Computed values

Experimentally, Zr (α (hcp), P63/mmc) has a mean surface energy of 1.9 J/m². According to DFT-r2SCAN, the (20-21) surface of α-Zr (P63/mmc) has a surface formation energy of 1.79 J/m2. At the DFT-r2SCAN level, tetragonal Ti₃SnO₈ (P-42₁m, no. 113) shows a formation energy of -2.93 eV atom⁻¹.